AgCuZn2 (P63/mmc), on the lattice of MgCuZn2
functional: DFT-PBEsol
DOS near E_F (about ±0.2 eV): 0.363 states/eV per atom

Fe-Ga-Zn compound Fe3GaZn2 (P6/mmm)
functional: DFT-PBEsol
remark: not the ground state
volume: 14.3 Å³ per atom

K2HfTeO6 (Fm-3m), +2.4% uniaxial strain along [001]
functional: DFT-PBEsol
remark: doubtful: two programs disagree under PBEsol
static dielectric constant: 20.6

Ti-Co-Cu compound Ti4Co3Cu (Pmmm)
functional: DFT-PBEsol
heat of formation: -0.32 eV per atom